Calculated properties

We ran HSE06@PBE on the (100) surface of orthorhombic ZnGeN2 in Pna21 (5.4 Å film) and found that its electron affinity is 3.74 eV.
In the lab, bulk SiO2 (quartz, P3121) shows a band gap of 9.0 eV (approximate). We ran DFT (PBEsol) on an α-cristobalite SiO2(100) slab (5.0 Å film) and found that its calculated band gap is 5.70 eV.
When InSb (F-43m) is measured, the electron affinity is 4.59 eV (300 K). We ran WC on a wurtzite InSb(10-10) slab in P63mc (4.0 Å film) and found that its electron affinity is 3.54 eV.
We ran DFT (PBEsol) on a TaCuO3(11-20) slab in R-3c (10.3 Å film) and found that its surface energy is 0.93 J/m2.
We ran DFT (PBE) on Na2SO4-V and found that its calculated band gap is 4.90 eV.
We ran DFT (PBE) on an AuCoC2Se2(010) slab in Pc (16.9 Å film) and found that its mean distance to the nearest neighbour is 1.965 Å, its distance between the film's outermost nuclei is 15.58 Å and its shortest distance between two atoms is 1.850 Å.
We ran HSE06+D3(BJ) on the (010) surface of MgZn3S3Se in Cm (9.7 Å film) and found that its ionization energy is 6.78 eV.
We ran DFT (r2SCAN) on a NiPdGe2(100) slab in Pmn21 (8.8 Å film) and found that its surface energy is 1.38 J/m2.